DFT results

With HSE06+BSE, we obtain for MgIn2SiO6 (space group R-3) a RI at 589 nm (incl. excitons) of 2.035.